Computed values

At the PBEsol at r²SCAN's lattice level, the (Na_Ca–O_F) defect complex in CaF2 (space group Fm-3m, No. 225) (charge state +2, Cs symmetry) (remark: the structure may be metastable in r2SCAN; the structure changed as it relaxed) shows a smallest bond length r(O–F) at the defect centre (72-site cell, one-point Brillouin-zone sampling) of 1.417 Å and a ⟨d(Na–F)⟩ (defect Na, 4 neighbors, 72-site cell, 1 k-point) of 2.155 Å.

According to r²SCAN, an O atom (bonded to 2 In and 1 Ga; to 2 In, 1 Ga and 1 Zn without the defect; 2.80 Å from the defect) at an O vacancy holding one H (charge +1; as H on metal; the missing O was bonded to 1 Ga and 3 Zn; nearest metals Zn at 2.0 Å, Zn at 2.2 Å, Ga at 2.3 Å, Zn at 2.7 Å and Zn at 3.3 Å) in amorphous In-Ga-Zn oxide (In:Ga:Zn = 2:1:2) (remark: such values missed their lab check; a learned potential made the glass) has an electric quadrupole coupling constant C_Q of the O-17 nucleus of 2.38 MHz and an EFG asymmetry parameter η of 0.31.

According to r²SCAN+rVV10, a rearranged form of fluorinated α-Al2O3(1-102), with terminal F and bridging F, after adsorbing 6.6 HF per nm² (surface area of 1.22 nm² per cell) (remark: a rebuilt layer, which a real surface needn't reach) has a pre-modification mean Bader charge, lifted surface O bonded to 2 added H of -1.71 e, a post-modification mean Bader charge, lifted surface O bonded to 2 added H of -1.34 e, a mean bond length before surface treatment for the retained back bonds to aluminum of a lifted surface oxygen atom binding 2 added H of 1.798 Å and a mean bond length after surface treatment for the retained back bonds to aluminum of a lifted surface oxygen atom binding 2 added H of 1.868 Å.

According to r²SCAN, InGaZnO4 (space group R3m) doped with 1.4×10²¹ cm⁻³ La on 11.1% of the Zn sites (crystalline, separate Ga and Zn layers, periodic dopants (q = 0), cell fixed to the undoped r2SCAN lattice) (remark: not checked against measurements) has an average linear lattice strain if the cell were allowed to relax of 0.879 %, a relative c-axis expansion expected on cell optimization of 1.677 %, a relative change in lattice parameter perpendicular to c at zero stress of 0.480 %, a linear lattice strain per unit dopant concentration of 6.45 Å^3 and a computed band gap change due to dopant-induced lattice strain alone of -0.122 eV.

At the r²SCAN on HSE06 geometries level, the (Ti_Ga–O_i) defect complex in beta-Ga2O3 (space group C2/m, No. 12) (charge 0, spin 1/2, on the Ga site with 6 O at a mean 2.00 Å, about C1 symmetry, nucleus: Ti with 7 O at 1.92 to 2.22 Å, part of the defect, 1.93 Å from the atom with the most spin) (remark: transition-metal guests' couplings missed their lab check; this charge is never the stable one; in a test radical the isotropic part was over 25% off the all-electron value) shows an isotropic part of the ⁴⁷Ti hyperfine tensor of 7.32 MHz and a ⁴⁷Ti anisotropic hyperfine coupling b (A∥ = a + 2b) of -0.28 MHz.

According to HSE, interstitial hydrogen near the 4H-SiC(1-100)/SiO2 interface (5.6 Å from interface 2 in a-SiO2, bonded to 1 O for q = +1 and to 1 O for q = -1) (remark: one site in one model; includes a wider rearrangement of the stack; its rebonding leaves an atom further out short of a bond; involves a charge that breaks a bond of the interface's own; the H stays a proton, with its electrons on the stack's own atoms; not converged with the cell's size; its depth differs with its charge; this method missed its lab check) has an effective correlation energy U for defect charge q = 0 of -3.12 eV.

At the r²SCAN+rVV10 level, a gain peak (mostly the bend of NH bonded to Ga and Si) in the infrared difference spectrum (after less before, reacting groups only, field normal to the surface, 20 cm-1 line width) of the step N-H* + SiMe3(NMe2) → N-SiMe3* + HNMe2 on GaN(10-10), with one NH2 on each top Ga and one H on each top N (1.0 nm² cell) (remark: not checked against measurements; the product may have lower forms) shows an IR intensity gain per cell, expressed as a single line of equal peak height of 33 km/mol.

According to r²SCAN+rVV10, the reaction Al-N + H2 → Al-H + H-N of one molecule with one Al-N bond in glassy Al3O3N (at one bond of length 2.04 Å chosen for a low saddle-point energy, nearest neighbours 1 O and 3 N for the attacked Al and 4 Al for the leaving N (at 107°, 110° and 112° relative to the bond)) (remark: barely checked against measurements; a learned potential made the glass; other bonds change too; probably about 0.2 eV too low, to judge by coupled cluster on molecules; the search is unsure in glasses with a metal) has a barrier height ΔE‡ relative to the infinitely separated molecule and glass of 1.23 eV and an activation energy relative to the molecule's lowest-energy state next to the bond of 0.56 eV.